Calculated properties

- Ni2GeP (Pnma, no. 62): r2SCAN reflectivity at 450 nm 49 %, reflectivity at 550 nm 56 %, reflectivity at 633 nm 61 %, reflectivity at 650 nm 62 %
- Ca4Cu4Si3 (Cmcm, no. 63): r2SCAN reflectivity at 450 nm 48 %, reflectivity at 550 nm 55 %, reflectivity at 633 nm 54 %, reflectivity at 650 nm 53 %
- La6RhIr2Au (R3): r2SCAN reflectivity at 450 nm 44 %, reflectivity at 550 nm 43 %, reflectivity at 633 nm 46 %, reflectivity at 650 nm 47 %
- CaZn4Si3 (P4/mmm): r2SCAN reflectivity at 450 nm 58 %, reflectivity at 550 nm 55 %, reflectivity at 633 nm 56 %, reflectivity at 650 nm 56 %
- CaPd5Ga2 (Immm): r2SCAN reflectivity at 450 nm 59 %, reflectivity at 550 nm 59 %, reflectivity at 633 nm 59 %, reflectivity at 650 nm 59 %
- BaRhAuBi2 (P21/m, no. 11): r2SCAN+rVV10 reflectivity at 450 nm 41 %, reflectivity at 550 nm 48 %, reflectivity at 633 nm 53 %, reflectivity at 650 nm 53 %
- V4Ru5Pd (P4/mmm, no. 123): r2SCAN reflectivity at 450 nm 65 %, reflectivity at 550 nm 63 %, reflectivity at 633 nm 64 %, reflectivity at 650 nm 64 %
- ScAu2Ge (Cmcm, no. 63): r2SCAN reflectivity at 450 nm 56 %, reflectivity at 550 nm 54 %, reflectivity at 633 nm 57 %, reflectivity at 650 nm 57 %
- BaAu2GaSi (P4/nmm, no. 129): r2SCAN reflectivity at 450 nm 46 %, reflectivity at 550 nm 60 %, reflectivity at 633 nm 60 %, reflectivity at 650 nm 59 %
- ordered AgGa0.5Al1.5 (P21/m, no. 11): r2SCAN reflectivity at 450 nm 72 %, reflectivity at 550 nm 73 %, reflectivity at 633 nm 71 %, reflectivity at 650 nm 71 %
- YZr2Ga9 (P4/mmm, no. 123): r2SCAN reflectivity at 450 nm 64 %, reflectivity at 550 nm 61 %, reflectivity at 633 nm 59 %, reflectivity at 650 nm 59 %
- ZrSiP2 (Pm): r2SCAN reflectivity at 450 nm 51 %, reflectivity at 550 nm 48 %, reflectivity at 633 nm 45 %, reflectivity at 650 nm 46 %
- CaNb3S6 (P6322, no. 182): r2SCAN reflectivity at 450 nm 39 %, reflectivity at 550 nm 35 %, reflectivity at 633 nm 31 %, reflectivity at 650 nm 30 %
- YPdGa4 (Cmcm, no. 63): r2SCAN reflectivity at 450 nm 63 %, reflectivity at 550 nm 64 %, reflectivity at 633 nm 66 %, reflectivity at 650 nm 66 %
- Sc2Ir4GaSi3 (P-4m2): r2SCAN reflectivity at 450 nm 48 %, reflectivity at 550 nm 46 %, reflectivity at 633 nm 52 %, reflectivity at 650 nm 54 %
- PdPt7Bi2As2 (I4/mmm, no. 139): r2SCAN reflectivity at 450 nm 58 %, reflectivity at 550 nm 63 %, reflectivity at 633 nm 65 %, reflectivity at 650 nm 65 %
- SrScIn4O8 (R3m): r2SCAN reflectivity at 450 nm 11 %, reflectivity at 550 nm 7 %, reflectivity at 633 nm 4 %, reflectivity at 650 nm 4 %
- Mn2NbGa (P4/mmm, no. 123): r2SCAN reflectivity at 450 nm 50 %, reflectivity at 550 nm 47 %, reflectivity at 633 nm 50 %, reflectivity at 650 nm 50 %
- CaPdZn4 (F-43m, no. 216): r2SCAN reflectivity at 450 nm 58 %, reflectivity at 550 nm 68 %, reflectivity at 633 nm 68 %, reflectivity at 650 nm 68 %
- TiNiIrGa (I-4m2, no. 119): r2SCAN reflectivity at 450 nm 52 %, reflectivity at 550 nm 55 %, reflectivity at 633 nm 54 %, reflectivity at 650 nm 55 %
- Sc4C2BiSb (P-6m2, no. 187): r2SCAN reflectivity at 450 nm 48 %, reflectivity at 550 nm 51 %, reflectivity at 633 nm 49 %, reflectivity at 650 nm 49 %
- CaPt2In2 (P21/m, no. 11): r2SCAN reflectivity at 450 nm 55 %, reflectivity at 550 nm 60 %, reflectivity at 633 nm 62 %, reflectivity at 650 nm 63 %
- PdGe (palladium monogermanide) (P63/mmc, no. 194): r2SCAN reflectivity at 450 nm 58 %, reflectivity at 550 nm 60 %, reflectivity at 633 nm 60 %, reflectivity at 650 nm 61 %
- BaAg2In (R-3m, no. 166): r2SCAN reflectivity at 450 nm 36 %, reflectivity at 550 nm 61 %, reflectivity at 633 nm 61 %, reflectivity at 650 nm 62 %